formula  symmetry  theory  result
Ba5Zn3  P4/mmm, #123  r2SCAN+rVV10  average Bader volume of Ba 39.3 Å^3; average Bader volume of Zn 41.2 Å^3
AlPd2Pt6  P4_2/mnm, #136  r²SCAN  average Bader volume of Pd 14.4 Å^3; average Bader volume of Pt 16.7 Å^3; average Bader volume of Al 5.1 Å^3
CoGa3Pr8  P6_3mc, #186  r²SCAN  average Bader volume of Pr 26.0 Å^3; average Bader volume of Co 28.2 Å^3; average Bader volume of Ga 35.1 Å^3
Na6Sn2Se7  C2/c  r2SCAN+rVV10  average Bader volume of Na 10.6 Å^3; average Bader volume of Sn 20.6 Å^3; average Bader volume of Se 43.6 Å^3